First-principles data

[PET-OMat-S+D3(BJ) (machine-learned potential)] Hg6S5Te (C2): shear modulus (Hill average) = 12.76 GPa, Young's modulus (Hill average) = 35.35 GPa, Poisson's ratio (Hill average) = 0.385, longitudinal speed of sound in a polycrystal = 3.004 km/s, transverse speed of sound in a polycrystal = 1.300 km/s, elastic Debye temperature = 145.2 K
[r2SCAN+rVV10] Al2B3N3P2 (R3m): volume = 10.2 Å³/atom
[PBEsol] Al3Co2Mn (P4/mmm): elastic constant C13 = 132.2 GPa, elastic constant C33 = 222.3 GPa, elastic constant C44 = 150.6 GPa, largest spin moment on one atom = 1.962 μB, Poisson's ratio (Hill average) = 0.243, longitudinal speed of sound in a polycrystal = 7.279 km/s
[HSEsol] Al2PtIrMg4 (P-6m2), biaxially strained by +1% in the (0001) plane: calculated band gap = 0.00 eV